Simulation summary

monoclinic Pb₃ZrTi₂O₉ (#6) by GGA-PBE => a-axis lattice constant 6.082 Å, unit-cell parameter b 3.948 Å, unit cell dimension c 9.117 Å, density 7.337 g/cm3, average nearest-neighbor distance 2.021 Å, β angle of the conventional unit cell 99.97 degrees
tetragonal Ba₃In₂O₆ (#139) by GGA-PBEsol => m_h* (harmonic average over directions) 0.986 m0
hexagonal In₂GaAlS₆ (#187) by GGA-PBEsol => m_h* (harmonic average over directions) 0.799 m0
orthorhombic Sr₂ZrO₄ (#55), under biaxial strain of -0.5% in the (010) plane by GGA-PBE => electron band mass 0.73 m0
trigonal CdHgSTe (#156), +1.2% strain applied along the [0001] axis by HSE => calculated smallest direct gap 0.325 eV
tetragonal Mn₆Ga₂CN (#123), -2.25% strain applied along the [001] axis by GGA-PBE => a-axis lattice constant 3.808 Å, unit cell dimension c 7.411 Å, density 7.649 g/cm3, average nearest-neighbor distance 2.028 Å, shortest Mn nearest-neighbour distance 1.839 Å, longest Mn–X distance (X = first-shell neighbor) 1.904 Å
rhombohedral LaLuAl₂O₆ (#155), under biaxial strain of +3% in the (0001) plane by GGA-PBE => cell volume per atom 11 Å³/atom
CaSnPbCl6 (P312) by PET-OMat-S (machine-learned potential) => cell volume per atom 31 Å³/atom